First-principles data

Within r²SCAN, an O atom (bonded to 3 Ga; 3.15 Å from the defect) at interstitial H (charge +1; as a hydroxyl; nearest metals Ga at 2.4 Å, In at 2.6 Å, Ga at 2.7 Å, Ga at 2.9 Å and Ga at 3.0 Å) in amorphous indium-gallium oxide (1:5 In:Ga) (remark: such values missed their lab check; a learned potential made the glass) is found to have a ¹⁷O quadrupole coupling constant (C_Q) of 6.81 MHz and an EFG tensor asymmetry of 0.34.
Within HSE06, a Ga dangling bond (backed by two As and one O) with Mg in place of the Ga near the interface of Al2O3 on cation-terminated In0.5Ga0.5As(001) (0.3 Å into the In0.5Ga0.5As from interface 2, the lower cation-terminated (001) face of In0.5Ga0.5As against Al2O3) (remark: one site in one model; the defect moves or rebonds away from this site; a hybrid's energy for a metal is a doubtful reference; not checked against measurements) is found to have a passivation reaction energy (negative if exothermic) exchanging atoms with hcp Mg and α-Ga (Fermi level at mid-gap of In0.5Ga0.5As) of -1.33 eV.
A gallium dopant on a bismuth site in BiSbTe3 (space group #10) (an ordered alloy) was studied in r2SCAN+rVV10 with HSE06 band edges (remark: a further charge may be stable; this method missed its lab check), where its highest stable defect charge state equals 0.00 e.
an adsorbed 3-atom Pt cluster on hydroxylated monoclinic-phase HfO2(-111) carrying 2.3 terminal and 2.3 bridging OH per nm² (unreacted with the surface) was studied in rev-vdW-DF2 (remark: the same calculation in r2SCAN+rVV10 missed its lab check), where its flat-lying to heaped or upright conversion energy equals -0.28 eV.
Within HSE06 on r2SCAN geometries, an O atom (bonded to 1 In and 3 Zn at 1.97 to 2.18 Å) (the lower in coupling of 2 such) in amorphous indium-zinc oxide (1:5 In:Zn) (defect-free, quenched sample 3) (remark: such values missed their lab check; a learned potential made the glass) is found to have a ¹⁷O quadrupole coupling constant (C_Q) of 1.66 MHz.
Solute Ag atoms in osmium (Os) (space group #194) was studied in r²SCAN (remark: this method missed its lab check on differences between solutes), where its equilibrium activation enthalpy of vacancy-assisted diffusion, with its most stable site as the zero of energy equals 5.88 eV.
Within transition-state theory on RPBE//r2SCAN+rVV10, the ligand transfer F* + BBr3 → Br* + BFBr2, which hands Br to a top Zr atom (originally bonded to 6 F) on (-111) crystal plane of beta-phase ZrF4, as a surface (1.80 nm² cell) (remark: r2SCAN+rVV10 missed its lab check on barriers) is found to have a log10 of the gas-surface reaction rate per open site in s⁻¹ at 1 Torr and 150 °C, gas phase as the initial state of -9.7, a log10 of the gas-surface reaction rate per open site in s⁻¹ at 1 Torr and 250 °C, gas phase as the initial state of -7.7 and a log10 of the gas-surface reaction rate per open site in s⁻¹ at 1 Torr and 350 °C, gas phase as the initial state of -6.3.
Within DD-RSH-CAM, Au on Ge's site in cristobalite-like GeSe2 (space group I-42d) (remark: spin-orbit coupling matters here, and is left out; less sure for a partly filled d or f shell) is found to have a (2+/+) charge transition level above the VBM of 0.51 eV, a (2+/+) charge transition level below the CBM of 2.35 eV, a (+/−) charge transition level above the VBM of 0.89 eV, a (+/−) charge transition level below the CBM of 1.96 eV, a (−/2−) charge transition level above the VBM of 1.84 eV and a (−/2−) charge transition level below the CBM of 1.01 eV.
A freestanding (110) thin film (t = 1.17 nm) of columbium (Nb) (space group #229) (5 atomic layers, with 6.4 N atoms/nm² adsorbed in an ordered layer on the top face) was studied in PBEsol on rescaled r2SCAN geometries (remark: not checked against measurements), where its nitrogen adsorption energy ΔE_ads per adatom (referenced to ½ N2, negative if favorable, without zero-point correction) equals -1.86 eV.
A lead dopant on a gallium site in hexagonal gallium mononitride (charge +1, atom: Ga with 4 N at 1.93 to 1.96 Å, 3.3 Å from the defect) was studied in r2SCAN ΔSCF (remark: such values missed their lab check, which had only other elements), where its Ga 2p XPS chemical shift relative to the defect-free host equals 0.43 eV, its Ga 2p BE shift due to initial-state effects, relative to the perfect lattice equals 0.45 eV and its screening contribution to the Ga 2p binding-energy shift with respect to the pristine crystal equals -0.02 eV.
Within DD-r2SCAN, a complex of a germanium dopant on a lanthanum site and a germanium dopant on a lanthanum site in A-lanthanum(III) oxide (in its lowest form at each charge) (remark: not checked against measurements) is found to have a relaxation volume in charge state -2 with the Fermi level at the valence band maximum of 10.4 Å^3, a charge-state -2 relaxation volume, Fermi level pinned to the conduction band edge of 9.4 Å^3, a linear strain dependence of the formation energy under in-plane biaxial tension on (001), defect charge -2, Fermi level pinned at the valence band edge of -56 meV/%, a dE_f/dε for uniaxial stress ∥ [100] (ε > 0 in tension, q = -2, E_F = E_VBM, min. over orientations) of -68 meV/% and a max. dE_f/dε over orientations (uniaxial stress ∥ [100], tensile ε > 0, q = -2, E_F = E_VBM) of 42 meV/%.
gadolinium-doped HfO2, monoclinic P21/c polymorph, 12.5% cation-site substitution, 3.12% of O sites vacant as compensation (clamped to the polar phase's (001) plane at -2% biaxial strain, in its own lowest orientation, one quasi-random Hf28Gd4O62 cell) was studied in r2SCAN+rVV10, where its average QTAIM atomic charge of Hf equals 2.71 e.
Within r2SCAN+rVV10, non-polar orthorhombic (Pbcn) HfO2 with Se on 1.56% of the anion sites (stress-free, Hf32O63Se cell) (remark: not checked against measurements) is found to have an E − E_Pca2_1 of 40.6 meV per formula unit.
Within TASK, a Ge dangling bond (backed by two Si and one Ge) with added OH near the interface of SiO2 on relaxed Si0.75Ge0.25(001) (0.9 Å into the Si0.75Ge0.25 from interface 1) (remark: one site in one model; shallow levels aren't counted; a lower structure may be missing) is found to have a sole stable charge state within the Si0.75Ge0.25 band gap of 0.00 e.
the reaction Rh(Me-amd)(CO)2* → Rh(Me-amd)(CO)* + CO* on Rh(111) precovered with 23.5 B per nm² (1.57 nm² cell, Me-amd: N,N'-dimethylacetamidinate) was studied in harmonic transition-state theory on rev-vdW-DF2 (remark: this method missed its lab check on clean surfaces' barriers; the surface itself rearranges; an adsorbed state may be short-lived; the layer has a lower arrangement that the search missed; the search may have missed a lower arrangement of the layer; may be too fast, as any rise to the separated fragments isn't counted), where its log10 of the forward rate constant in s⁻¹ at 200 °C equals 2.1, its log10 of the forward rate constant in s⁻¹ at 300 °C equals 4.6 and its log10 of the forward rate constant in s⁻¹ at 400 °C equals 6.4.
Ba/Nb co-substituted Pca2₁ ZrO2 (Ba on 6.25% of cation sites, Nb on 12.5% of cation sites) (stress-free, one quasi-random Zr26Nb4Ba2O64 cell, single domain, axis 1 the long one and 3 along the polarization as counted from fluorite) was studied in r²SCAN (remark: not checked against measurements), where its elastic modulus C44 equals 78 GPa, its elastic modulus C55 equals 64 GPa and its elastic modulus C66 equals 94 GPa.
gaseous VH(OEt)3 (name: triethoxohydridovanadium) was studied in binary-encounter-Bethe (BEB) theory on G0W0 levels//ωB97X-D3(BJ) (remark: not checked against measurements), where its total electron-impact ionization cross section Q_ion(70 eV) equals 27.2 Å², its total electron-impact ionization cross section Q_ion(100 eV) equals 27.0 Å², its total electron-impact ionization cross section Q_ion(200 eV) equals 22.1 Å², its total electron-impact ionization cross section Q_ion(500 eV) equals 13.3 Å² and its total electron-impact ionization cross section Q_ion(1000 eV) equals 8.12 Å².
Within r²SCAN, one additional O atom incorporated in an amorphous Ni55W45 matrix (in one cell, at the highest saddle of the easiest endless path, with nearby atoms Ni 1.85, W 2.01, W 2.10, W 2.25 Å away) (remark: a learned potential made the glass) is found to have an O Bader charge of -1.21 e, an approximate partial atomic volume of oxygen of 6.9 Å^3 and a greatest distance moved by a host atom (one of the tungsten atoms) of 0.50 Å.
Interstitial Zn at the As core of the Lomer edge dislocation in GaAs (space group F-43m) (Burgers vector 1/2⟨110⟩, line along ⟨110⟩, glide plane (001), core structure: 5/7 ring, one defect per 16.0 Å of line) was studied in dielectric-dependent r2SCAN hybrid on r2SCAN geometries (remark: the same calculation in r2SCAN missed its lab check in Si; may be much too strong, as the cell's other dislocations add to the shear; the crystal between the cell's cores is strongly sheared), where its binding energy of the defect to the dislocation, positive for attraction, Fermi level 47% of the way from VBM to CBM, charge state 0 at the core vs +2 in the bulk equals 1.20 eV.
Within r2SCAN+rVV10 on rev-vdW-DF2 geometries, an ordered monolayer of the phosphonic acid C11H23O3P (R-PO(OH)2 → RPO3H* + ½ H2, R = undec-10-enyl) on bare Ir(111) (5.24 molecules per nm², 1 per cell) (remark: this kind of calculation missed its lab check; such changes were mostly too negative) is found to have a work function change upon coating of -2.29 eV.
Within B2GP-PLYP-D3(BJ)//ωB97X-D3(BJ), the gas-phase dissociative ionization e⁻ + MnCp(CO)2(CNMe) → MnCp(CO)(CNMe) + CO⁺ + 2 e⁻ (CNMe: methyl isocyanide) (remark: this method's mean absolute error is over its lab check's limit; the double hybrid and the other functionals disagree; a ground state's spin is unsure; spin-contaminated) is found to have a thermochemical threshold E_th(0 K) of 17.62 eV.
An In atom (bonded to 6 O; 3.72 Å from the defect) at an O vacancy holding one H (charge -1; as H on metal; the missing O was bonded to 1 In, 2 Ga and 1 Zn; nearest metals Zn at 2.1 Å, In at 2.2 Å, Ga at 2.2 Å, Ga at 2.8 Å and Zn at 3.1 Å) in amorphous mixed oxide of indium, gallium and zinc in the atomic proportions 1:4:1 was studied in LAK on r2SCAN geometries (remark: such values missed their lab check, which had only other elements; a learned potential made the glass; it may ionize in a larger cell; metals trap two of the electrons, and in HSE06 such forms are almost never as stable as charge +1), where its ¹¹⁵In nuclear quadrupole coupling constant (C_Q) equals -43 MHz.
Within r²SCAN, a complex of the carbon vacancy and a scandium dopant on a silicon site in 4H-carborundum (space group #186) (on the hexagonal site of C and the quasi-cubic site of Si, net spin 0 μB at charge +1 and 1 μB at charge 0) (remark: this method missed its lab check) is found to have a (+/0) charge transition level above the VBM of 1.14 eV and a donor ionization energy (+/0) of 1.47 eV.
Within PBEsol ΔSCF on r2SCAN+rVV10 geometries, a surface Al atom (bonded to 8 Al, and to F of the adsorbate; 0.3 Å above the adsorbate-free surface's top heavy atom; one of 2 alike) beside the adsorbed product of the step WF6 → WF5* + F* on adsorbate-free Al (111) facet (coverage 0.91 per nm²) (remark: its lab check passed, but had no case like this; the product may have lower forms) is found to have an Al 2p3/2 binding energy (referenced to the Fermi level, calibrated to one measured line) of 72.88 eV and an aluminum 2p3/2 core-electron binding energy shift (ΔCEBE) from the same level in the substrate of 0.23 eV.
Within r2SCAN ΔSCF on HSE06 geometries, a Ga atom (bonded to 1 H at 1.74 Å, 2 O at 1.88 to 1.97 Å and 1 Sb at 2.54 Å; 0.8 Å into the GaSb from the interface) in a stack of Al2O3 on Ga-terminated GaSb(001) (remark: atoms' shifts narrowly missed their lab check; one small model of the interface) is found to have a Ga 2p XPS peak shift toward higher binding energy from the average position inside the GaSb of 0.20 eV.
Within TASK, N on O's site with added H near the interface of amorphous SiO2 on amorphous InGaZnO4 (6.3 Å into the amorphous InGaZnO4 from interface 2) (remark: one site in one model; the passivant doesn't stay bonded at the defect; includes a wider rearrangement of the stack; an unsure charge correction; the same calculation in HSE06 missed its lab check) is found to have a Fermi level above the amorphous InGaZnO4 VBM at which charge states +6 and +2 have equal formation energy of 1.05 eV.
the reaction cyclo[CH2CH2CH2CH2CH2CH2CHCH]* → cyclo[CH2CH2CH2CHCH2CH2CHCH]* + H* on Al/Cu-terminated η2-CuAl(001) (axes b < c < a) was studied in harmonic transition-state theory on r2SCAN+rVV10//rev-vdW-DF2 (remark: the same calculation in rev-vdW-DF2 missed its lab check on barriers), where its log10 of the forward rate constant in s⁻¹ at 200 °C equals -7.8, its log10 of the forward rate constant in s⁻¹ at 300 °C equals -4.0, its log10 of the forward rate constant in s⁻¹ at 400 °C equals -1.2, its log10 of the reverse rate constant in s⁻¹ at 300 °C, per site at unit coverages equals 0.4 and its log10 of the reactive sticking coefficient at 300 °C equals -10.4.
A Ga atom (bonded to 5 O; 3.88 Å from the defect) at an O vacancy holding one H (charge +1; as H on metal; the missing O was bonded to 4 In; nearest metals In at 2.0 Å, In at 2.3 Å, In at 2.4 Å, In at 2.5 Å and In at 3.3 Å) in amorphous In-Ga oxide (In:Ga = 2:1) was studied in LAK on r2SCAN geometries (remark: such values missed their lab check; a learned potential made the glass; includes a lasting rearrangement of the glass), where its C_Q (e²qQ/h) of ⁷¹Ga equals -9.5 MHz.
Within HSE06 on r2SCAN geometries, Ti interstitial in hydrogenated amorphous silicon carbonitride (a-SiCN:H, 39 at.% H) (charge 0, mean over cells) (remark: not checked against measurements; the glass is a bond-switching model; a lower path may be missing) is found to have a migration barrier over 10 Å from the lowest-energy site of 3.69 eV.
Within harmonic transition-state theory on r2SCAN+rVV10//rev-vdW-DF2, the reaction Mo(PhMe)2* → Mo(cyclo[C(CH2)CHCHCHCHCH])(PhMe)* + H* on Mo(110) precovered with 9.1 H per nm² (1.75 nm² cell) (remark: the same calculation in rev-vdW-DF2 missed its lab check on clean surfaces' barriers; any barrier to entering the layer is left out; may be too fast, as any rise to the separated fragments isn't counted) is found to have a log10 of the reactive sticking coefficient at 300 °C, neglecting site blocking by the layer of 0.0.
A complex of a lanthanum dopant on a zirconium site and a gallium dopant on a zirconium site in baddeleyite (zirconium oxide) (charge -1, spin 1/2, about C1 symmetry, nucleus: O with 3 Zr at 2.06 to 2.14 Å, 2.71 Å from the atom with the most spin) was studied in r2SCAN on HSE06 geometries (remark: this charge is never the stable one), where its ¹⁷O NQCC equals -0.41 MHz and its net unpaired spin inside the atomic Voronoi polyhedron equals 0.023 electrons.
Within LAK on r2SCAN geometries, an In atom (bonded to 6 O; 3.28 Å from the defect) at an O vacancy with one H 2.7 Å away (charge -1; as H on metal; the missing O was bonded to 1 In, 1 Ga and 1 Zn; the metals nearest to the vacant site are Ga at 1.6 Å, Zn at 1.7 Å, In at 2.3 Å, Zn at 3.2 Å and Zn at 3.7 Å) in amorphous In-Ga-Zn oxide (In:Ga:Zn = 5:1:6) (remark: such values missed their lab check, which had only other elements; a learned potential made the glass; it may ionize in a larger cell; metals trap two of the electrons, and in HSE06 such forms are almost never as stable as charge +1) is found to have a ¹¹⁵In nuclear quadrupole coupling constant (C_Q) of 177 MHz.